Task: estimate the MACE-MPA-0 (machine-learned potential) result for Rh2In3 in P-3m1.
Answer: E$_{form}$ -0.39 eV per atom

Q: What does MACE-MPA-0 (machine-learned potential) give for ZnCo$_2$HfGe$_2$ in P$\bar{3}$m1, trigonal?
A: The elastic stiffness c44 is 57.96 GPa, the Hill-averaged Poisson ratio is 0.332, the isotropic aggregate V$_P$ is 4.640 km s⁻¹, the transverse elastic wave velocity in the polycrystal is 2.328 km s⁻¹ and the Debye temperature (elastic) is 319.7 K.

Q: What does MACE-MPA-0 (machine-learned potential) give for HfSi$_2$O$_6$ in Cm, monoclinic?
A: The V/N is 9.9 Å^3/atom.

Task: estimate the r2SCAN result for AuAgIn$_2$Ba$_2$Se$_2$Te$_4$ in Amm2, orthorhombic.
Answer: DOS within ~0.4 eV of E$_F$ 0.159 states/eV per atom

Q: What does BLYP give for Li$_2$GeS$_3$ in Imm2, orthorhombic?
A: The bulk modulus is 32 GPa.

Q: What does optPBE-vdW give for PdBaP$_2$ in Cmcm, orthorhombic?
A: The V/N is 21.8 Å^3/atom.

Task: estimate the BLYP result for InAuNb$_3$Hf in P1, triclinic.
Answer: theoretical energy gap 0.00 eV

Q: What does r²SCAN+rVV10 give for ScBiO4 in C2/c?
A: The V/N is 11.8 Å^3/atom.

Q: What does PET-MAD-S 1.6 (machine-learned potential) give for PtCaN in P4/mmm, tetragonal?
A: The elastic stiffness c44 is 27.47 GPa, the Hill-averaged Poisson ratio is 0.288, the isotropic aggregate V$_P$ is 4.654 km s⁻¹, the transverse elastic wave velocity in the polycrystal is 2.539 km s⁻¹ and the Debye temperature (elastic) is 330.0 K.

Q: What does HSE06 give for Pd3In in Pm-3m (-1.5% biaxial strain in the (111) plane) (remark: doubtful: the k-mesh, or the interpolation on it, may be too coarse)?
A: The DOS within ~0.2 eV of E$_F$ is 0.494 states/eV per atom.

Task: estimate the LAK result for Sc2Co5IrB4 in Cmmm (remark: doubtful: it includes the strain energy of another functional's geometry).
Answer: E$_{form}$ -0.33 eV per atom

Q: What does HSE06 give for SnBaSSe in Pmm2, orthorhombic?
A: The density is 4.776 g/cm3, the average distance from each atom to its closest neighbor is 2.894 angstrom, the unit cell dimension a is 4.338 angstrom, the b lattice parameter is 6.115 angstrom, the c-axis lattice parameter is 4.811 angstrom and the average distance from the Ba site to its 6 nearest neighbors is 3.202 angstrom.